{"formula": "amorphous InGaZnO4 generated with a cooling rate of 270 K/ps", "case": "O atom (bonded to 2 In and 1 Zn; 2.68 Å from the defect) at interstitial H (charge -1; as a hydroxyl; nearest metals Zn at 2.4 Å, Zn at 2.5 Å, In at 2.7 Å, In at 2.8 Å and Ga at 3.2 Å)", "xc": "DFT-r2SCAN", "remark": "not checked against measurements; a learned potential made the glass; metals trap two of the electrons, and in HSE06 such forms are almost never as stable as charge +1; without the cell's charged background, about 0.2 eV higher per unit of positive charge; with the core hole its sign may differ", "initial-state O 1s core-level binding energy shift relative to the O average in the defect-free film [eV]": -0.41, "ΔE_B(O 1s, initial state) with respect to the same site in the defect-free cell [eV]": -0.08}